formula & symmetry & system & functional & magnetic moment per atom [Bohr magnetons per atom] \\
\hline
ZnCuMo₂O₈ & P1̄ & at 16 GPa & PBEsol & 0.05 \\